Co₃NiSi₈ in Pmmm
functional: PW91
N(E) within ~0.4 eV of E_F: 0.276 states/eV per atom